According to PBEsol on rescaled r2SCAN geometries, the V_Si–F complex in titanium disilicide (space group #70) (remark: not checked against measurements) has a log10 of the vacancy-to-host-atom ratio at which half of the fluorine is trapped at 100 °C of -42.8, a log10 of the vacancy-to-host-atom ratio at which half of the fluorine is trapped at 400 °C of -23.9 and a log10 of the vacancy-to-host-atom ratio at which half of the fluorine is trapped at 800 °C of -15.1.
According to r2SCAN+rVV10 on rescaled r2SCAN geometries, F trapped at a vacancy of Hf in HfN (space group Fm-3m) (remark: not checked against measurements) has a log10 of the vacancy-to-host-atom ratio at which half of the fluorine is trapped at 100 °C of -22.5, a log10 of the vacancy-to-host-atom ratio at which half of the fluorine is trapped at 400 °C of -13.0 and a log10 of the vacancy-to-host-atom ratio at which half of the fluorine is trapped at 800 °C of -8.6.
According to PBEsol on rescaled r2SCAN geometries, the V_Au–F complex in purple plague (space group #225) (remark: not checked against measurements) has a log10 of the vacancy-to-host-atom ratio at which half of the fluorine is trapped at 100 °C of -24.5, a log10 of the vacancy-to-host-atom ratio at which half of the fluorine is trapped at 400 °C of -13.7 and a log10 of the vacancy-to-host-atom ratio at which half of the fluorine is trapped at 800 °C of -8.6.
At the PBEsol on rescaled r2SCAN geometries level, F bound to a monovacancy in copper (space group #225) (remark: not checked against measurements; it has a very soft mode at the vacancy, so its vibrations are rough) shows a log10 of the vacancy-to-host-atom ratio at which half of the fluorine is trapped at 100 °C of -32.6, a log10 of the vacancy-to-host-atom ratio at which half of the fluorine is trapped at 400 °C of -19.0 and a log10 of the vacancy-to-host-atom ratio at which half of the fluorine is trapped at 800 °C of -12.7.
At the r2SCAN+rVV10 on rescaled r2SCAN geometries level, the V_Al–F complex in titanium aluminide (space group #123) (remark: not checked against measurements; run without spin, though r2SCAN would give the crystal moments) shows a log10 of the vacancy-to-host-atom ratio at which half of the fluorine is trapped at 100 °C of -27.9, a log10 of the vacancy-to-host-atom ratio at which half of the fluorine is trapped at 400 °C of -15.7 and a log10 of the vacancy-to-host-atom ratio at which half of the fluorine is trapped at 800 °C of -10.0.
At the r2SCAN+rVV10 on rescaled r2SCAN geometries level, F trapped at a vacancy in Ti (space group P63/mmc) (remark: not checked against measurements) shows a log10 of the vacancy-to-host-atom ratio at which half of the fluorine is trapped at 100 °C of -9.4, a log10 of the vacancy-to-host-atom ratio at which half of the fluorine is trapped at 400 °C of -5.6 and a log10 of the vacancy-to-host-atom ratio at which half of the fluorine is trapped at 800 °C of -3.8.
At the RPBE on rescaled r2SCAN geometries level, F trapped at a vacancy of N in ZrN (space group Fm-3m) (remark: not checked against measurements) shows a log10 of the vacancy-to-host-atom ratio at which half of the fluorine is trapped at 100 °C of -41.9, a log10 of the vacancy-to-host-atom ratio at which half of the fluorine is trapped at 400 °C of -23.7 and a log10 of the vacancy-to-host-atom ratio at which half of the fluorine is trapped at 800 °C of -15.3.
According to r2SCAN+rVV10 on rescaled r2SCAN geometries, F trapped at a vacancy of Sc in Al3Sc (space group Pm-3m) (remark: not checked against measurements) has a log10 of the vacancy-to-host-atom ratio at which half of the fluorine is trapped at 100 °C of -13.2, a log10 of the vacancy-to-host-atom ratio at which half of the fluorine is trapped at 400 °C of -7.5 and a log10 of the vacancy-to-host-atom ratio at which half of the fluorine is trapped at 800 °C of -4.8.
At the RPBE on rescaled r2SCAN geometries level, F trapped at a vacancy of Co in CoAl (space group Pm-3m) (remark: not checked against measurements; run without spin, though r2SCAN would give the crystal moments) shows a log10 of the vacancy-to-host-atom ratio at which half of the fluorine is trapped at 100 °C of -35.7, a log10 of the vacancy-to-host-atom ratio at which half of the fluorine is trapped at 400 °C of -20.2 and a log10 of the vacancy-to-host-atom ratio at which half of the fluorine is trapped at 800 °C of -13.1.
At the PBEsol on rescaled r2SCAN geometries level, the V_Ta–F complex in tantalum disilicide (space group #180) (remark: not checked against measurements) shows a log10 of the vacancy-to-host-atom ratio at which half of the fluorine is trapped at 100 °C of -34.5, a log10 of the vacancy-to-host-atom ratio at which half of the fluorine is trapped at 400 °C of -19.5 and a log10 of the vacancy-to-host-atom ratio at which half of the fluorine is trapped at 800 °C of -12.5.
According to RPBE on rescaled r2SCAN geometries, F trapped at a vacancy of Ta in TaN (space group P-62m) (the lowest of the inequivalent Ta sites) (remark: not checked against measurements) has a log10 of the vacancy-to-host-atom ratio at which half of the fluorine is trapped at 100 °C of -25.9, a log10 of the vacancy-to-host-atom ratio at which half of the fluorine is trapped at 400 °C of -14.7 and a log10 of the vacancy-to-host-atom ratio at which half of the fluorine is trapped at 800 °C of -9.6.
According to r2SCAN+rVV10 on rescaled r2SCAN geometries, F trapped at a vacancy of Ru in RuAl (space group Pm-3m) (remark: not checked against measurements) has a log10 of the vacancy-to-host-atom ratio at which half of the fluorine is trapped at 100 °C of -42.6, a log10 of the vacancy-to-host-atom ratio at which half of the fluorine is trapped at 400 °C of -24.0 and a log10 of the vacancy-to-host-atom ratio at which half of the fluorine is trapped at 800 °C of -15.4.